Simulation summary

When the reaction Ti(N(CH3)2)* → Ti* + N(CH3)2* on Si/Ti-terminated C54-TiSi2(131) (axes a < b < c) is calculated with harmonic transition-state theory on r²SCAN+rVV10//rev-vdW-DF2 (remark: the same calculation in rev-vdW-DF2 missed its lab check on barriers), the log10 of the forward rate constant in s⁻¹ at 200 °C is -0.8, the log10 of the forward rate constant in s⁻¹ at 300 °C is 1.6, the log10 of the forward rate constant in s⁻¹ at 400 °C is 3.2 and the base-10 logarithm of the per-site reverse rate constant in s⁻¹ at 300 °C and unit coverages is 7.1.
We ran ωB97X-D3(BJ) on gaseous CrOF (name: fluorooxochromium) and found that its r(Cr-O) is 1.573 Å, its r(Cr-F) is 1.772 Å and its ∠F–Cr–O is 141 °.
When a Ga atom (bonded to 4 O; 2.05 Å from the defect) at an O vacancy (charge +2; the missing O was bonded to 1 Ga and 3 Zn; nearest metals Zn at 1.8 Å, Ga at 2.0 Å, Zn at 2.8 Å, Zn at 2.8 Å and In at 3.5 Å) in amorphous InGaZnO4 of low density (5.24 g/cm³) is calculated with r2SCAN meta-GGA (remark: not checked against measurements; a learned potential made the glass; includes a lasting rearrangement of the glass; without the cell's charged background, about 0.2 eV higher per unit of positive charge; with the core hole its sign may differ), the initial-state Ga 1s binding energy relative to the average for gallium in the defect-free film is 0.21 eV and the defect-induced initial-state shift in the Ga 1s binding energy of the same atom is -0.06 eV.
We ran r²SCAN+rVV10 on the reaction Al* + 3 F* + 2 SiH4(g) → Al vacancy + AlH2F(g) + 2 SiH3F(g) at a top Al atom (originally bonded to 2 O and 2 F) on a-Al2O3 surface, F surface density 7.2 nm⁻² (1.11 nm² supercell) (remark: this method missed its lab check on which materials etch; one patch of a glass that a learned potential made; the surface is metastable, as it has a lower form) and found that its overall ΔE per removed atom is 4.48 eV.
When the reaction TaCl5 → TaCl4* + Cl* (dissociative adsorption) on bare Mo(110) facet (1.12 nm² supercell) is calculated with RPBE//r²SCAN+rVV10 (remark: not checked against measurements), the E_ads of the unreacted molecule (negative = bound) is -2.33 eV and the reaction energy relative to the separated reactants, product at the best site found is -2.82 eV.
When the Si-H cleavage reaction between the OH⁻ anion and SiGe in aqueous media (cluster model: SiH(GeH3)F-H) (3 additional explicit water molecules, 1 M etchant, associative pathway, not the lowest path found) is calculated with r²SCAN-D4/SMD//B3LYP-D4 (remark: this method missed its lab check; rough, as a constrained structure stands in for a saddle), the Gibbs free energy barrier at 25 °C (largest rise from the reactants or any preceding minimum) is 38.2 kJ/mol.
When the gas-phase dissociative electron attachment e⁻ + RuBr4 → RuBr3⁻ + Br is calculated with ωB97M-V//ωB97X-D3(BJ) (remark: not checked against measurements), the Eth (thermochemical, 0 K) is -2.07 eV.
When an O atom (bonded to 3 Ga; 3.00 Å from the defect) at an O vacancy (charge +2; the missing O was bonded to 3 Ga; nearest metals Ga at 2.4 Å, Ga at 2.4 Å, Ga at 3.0 Å, Ga at 3.2 Å and Ga at 3.5 Å) in amorphous Ga2O3 is calculated with HSE06 on r²SCAN geometries (remark: such values missed their lab check; a learned potential made the glass; includes a lasting rearrangement of the glass), the ¹⁷O quadrupolar coupling constant C_Q is 4.87 MHz.
When Pt replacing C in CTa (space group Fm-3m) (chemical potentials bounded by the elemental phases or spontaneous vacancy formation, competing compounds not considered) is calculated with PBEsol on r²SCAN geometries (remark: not checked against measurements), the dissolution energy of Pt from bulk Pt (Ta-rich) is 3.72 eV and the dissolution energy of Pt from bulk Pt (C-rich) is 4.15 eV.
When Al2Lu (space group Fd-3m) (off-stoichiometric, +0.2 at.% Lu) is calculated with RPBE + dilute-defect thermodynamics (remark: the same calculation in r2SCAN missed its lab check on diffusion in compounds; a lower path may exist), the effective activation energy for diffusion via the Lu interstitial at 300 °C (formation + migration) is 5.13 eV.
We ran ωB97M-V//ωB97X-D3(BJ) on gaseous SnCl2Br (name: bromodichlorotin) (remark: not checked against measurements) and found that its ionisation energy (vertical) is 9.45 eV, its adiabatic ionisation energy is 8.52 eV, its vertical electron affinity EA_v is 3.30 eV, its EA_adiab is 4.06 eV and its anion VDE is 4.51 eV.
When tetragonal (P42/nmc) Hf0.5Zr0.5O2 with Lu on 6.25% of the cation sites and compensating vacancies on 1.56% of the O sites (clamped to the polar phase's (001) plane at -2% biaxial strain, in its own lowest orientation, one quasi-random Hf15Zr15Lu2O63 cell) is calculated with r²SCAN+rVV10, the Q_Bader(Lu), mean is 2.23 e, the Q_Bader(Hf), mean is 2.73 e, the Q_Bader(Zr), mean is 2.70 e and the Q_Bader(O), mean is -1.36 e.
When the reaction AlH2(hfac)* → AlH2* + hfac* on Al-terminated θ-CuAl2(001) (hfac: hexafluoroacetylacetonate) is calculated with harmonic transition-state theory on r²SCAN+rVV10//rev-vdW-DF2 (remark: the same calculation in rev-vdW-DF2 missed its lab check on barriers; the surface itself rearranges; DFT didn't follow the whole path), the base-10 logarithm of the per-site reverse rate constant in s⁻¹ at 300 °C and unit coverages is 5.4.
We ran PBEsol ΔSCF on HSE06 geometries on an Al atom (bonded to 3 O at 1.76 to 1.78 Å and 1 N at 1.82 Å; bonded to the added N; 0.5 Å into the amorphous Al2O3 from the interface) at an O vacancy with added NH (charge 0; 1.2 Å into the amorphous InGaZnO4 from the interface) in a stack of amorphous Al2O3/amorphous InGaZnO4 heterostructure (remark: atoms' shifts narrowly missed their lab check; one small model of the interface; the frozen core made Al's shifts 12% off in test molecules) and found that its aluminum 2p binding energy minus its average over the interior of the amorphous Al2O3 lacking the defect is -0.40 eV, its Al 2p initial-state shift with respect to the average binding energy in the interior of the amorphous Al2O3 without the defect is -0.21 eV and its final-state shift ΔEFS(Al 2p) vs. the mean line inside a-Al2O3 without the defect is -0.19 eV.
We ran scalar-relativistic ωB97M-V on an isolated pair of neutral Mo and Xe atoms (lowest electronic state found, spin-unrestricted) (remark: unlike r2SCAN's) and found that its N↑ − N↓ at 1.4 Å separation is 4 and its N↑ − N↓ at 2.2 Å separation is 4.
When the gas-phase dissociative electron attachment e⁻ + SiMe(OEt)2 → SiMe(OEt)⁻ + OEt is calculated with r²SCAN-D4//ωB97X-D3(BJ) (remark: not checked against measurements; a structure keeps a stray imaginary mode), the Eth (thermochemical, 0 K) is 3.08 eV.
When adsorbed CH3C(CH2)CH3 on Al/Co-terminated CoAl(110) is calculated with optB88-vdW//rev-vdW-DF2 (remark: the same calculation in rev-vdW-DF2 missed its lab check), the E_ads (negative if bound) is -1.10 eV and the formation energy relative to CH4(g) and H2(g) is 2.17 eV.
When an N vacancy in a stack of orthorhombic Hf0.5Zr0.5O2 between TiN(111) electrodes (in the electrode, 3.5 Å from interface 1, coordinated by 6 Ti, 6.3×10¹³ cm⁻²) is calculated with r2SCAN meta-GGA (remark: one site in one model), the shortest Ti···Ti distance across the vacancy site is 3.09 Å.
We ran r²SCAN + harmonic transition-state theory on a carbon dangling bond back-bonded to three silicon atoms near the interface of SiO2 with the (1-100) face of 4H-SiC (0.2 Å into the 4H-SiC from interface 1, total charge 0, reaction: C• + H2 → C-H + H) (remark: one path at one site in one model; only H's modes are counted; no tunnelling; the same calculation in HSE06 missed its lab check) and found that its forward kinetic isotope effect, kH/kD, at 125 °C is 4.1, its forward kinetic isotope effect, kH/kD, at 400 °C is 2.8, its deuterium kinetic isotope effect (kH/kD) for the backward reaction at 125 °C is 2.7 and its deuterium kinetic isotope effect (kH/kD) for the backward reaction at 400 °C is 2.0.
When Nb replacing Si in zinc-blende GeSi (space group F-43m) is calculated with HSE06 hybrid DFT, the lower limit of the stable charge states is -1 e.
We ran r²SCAN+rVV10 on MoO2Cl2/hexagonal La2O3(0001) (clean) (molecular adsorption, coverage 0.83 nm⁻²) (remark: not checked against measurements) and found that its adsorption energy E_ads (negative = exothermic) is -2.61 eV.
When Al3Zr (space group I4/mmm) (D023 structure) is calculated with r2SCAN meta-GGA (remark: not checked against measurements), the energy of formation of a Schottky defect per formula unit in the dilute limit is 6.30 eV, the E_f of an antisite pair at infinite separation is 3.74 eV, the Al Frenkel defect formation energy per pair, non-interacting limit is 3.82 eV and the Zr Frenkel defect formation energy per pair, non-interacting limit is 5.33 eV.
We ran r²SCAN with HSE06 band edges on substitutional Hf in cubic diamond (C) (remark: not converged with the cell's size; spin-orbit coupling matters here, and is left out; less sure for a partly filled d or f shell; the host's gap may be too narrow) and found that its (1-/0) CTL above the VBM is 4.93 eV and its (1-/0) CTL below the CBM is 0.37 eV.
We ran DFT (PBEsol) on Ta_6 on clean TiC(100) (most stable structure located, not reacted with the substrate) (remark: the same calculation in r2SCAN+rVV10 missed its lab check; a larger cell may hold a lower, longer shape; rests on an intact structure that is metastable against reacting with the surface) and found that its ΔE for detaching one adatom to infinite separation on the surface is 2.03 eV and its energy cost of dividing into two surface-bound clusters with 3 and 3 atoms is 2.60 eV.